DFT results

formula  symmetry  case  theory  remark  γ_surf [J m⁻²]
Ba₂MgAs₂  Cmc2₁  (1 0 0) surface, 6.8 Å film  r2SCAN+SOC  doubtful: it includes the strain energy of another functional's geometry  0.87
InAlPAs  Cm  (0 1 0) surface, 10.2 Å film  PET-OMAD-S (machine-learned potential)  -  0.72
CaMg₅Y₄  P4/mmm  (1 0 1) surface, 11.1 Å film  HSE06 hybrid DFT  doubtful: it includes the strain energy of another functional's geometry  0.99
Rb₂NbCl₆  Fm-3m  (1 1 1) surface, 5.7 Å film  DFT (PBEsol)  -  0.07